{"formula": "amorphous Si2N2O network", "case": "one triplet O2 molecule, single-cell bottleneck, center-to-nearest-atom distance 1.54 Å in the pristine glass, closest approach 2.22 Å between O and N, evaluated at the transition state", "xc": "r²SCAN+rVV10", "remark": "a learned potential made the glass; the search can miss sites where the gas takes an electron or reacts; for the intact gas, which may also react with the glass; the gas reacts beyond the saddle", "harmonic wavenumber of the guest with the glass held still (highest mode) [cm-1]": 1380, "harmonic wavenumber of the guest with the glass held still (2nd highest mode) [cm-1]": 460, "harmonic wavenumber of the guest with the glass held still (3rd highest mode) [cm-1]": 400, "harmonic wavenumber of the guest with the glass held still (4th highest mode) [cm-1]": 240, "harmonic wavenumber of the guest with the glass held still (5th highest mode) [cm-1]": 180}
{"formula": "w-Al0.67Sc0.33N(0001) capacitor (Al(111) electrodes, shorted, V = 0)", "case": "8 cation planes thick, ordered alloy with zigzag chains of the rarer cation, fcc Al strained to fit the film, abrupt single-domain model, with 1 N added for each outermost cation at its top interface", "xc": "RPBE on r²SCAN+rVV10 geometries", "remark": "not checked against measurements; an electrode reconstructed", "energy difference between the polarities (polarized up minus down) [J/m²]": 0.78}